compound & functional & remark & result \\
\hline
single Ru adatom on Mo(110) with Zr in a quarter of its top layer & transition-state theory on r2SCAN+rVV10 & not checked against measurements; the added element's arrangement is assumed & Γ$_{hop}$ per path in the easiest direction at 25 °C 5e-14 s⁻¹; Γ$_{hop}$ per path in the easiest direction at 100 °C 7.2e-09 s⁻¹; Γ$_{hop}$ per path in the easiest direction at 250 °C 0.0055 s⁻¹; Γ$_{hop}$ per path in the easiest direction at 400 °C 10 s⁻¹ \\
a single Ru adatom on Cu(111) with Ga in a quarter of its top layer & transition-state theory on r2SCAN+rVV10 & not checked against measurements; the added element's arrangement is assumed & Γ$_{hop}$ per path in the easiest direction at 25 °C 2.1e+10 s⁻¹; Γ$_{hop}$ per path in the easiest direction at 100 °C 5.3e+10 s⁻¹ \\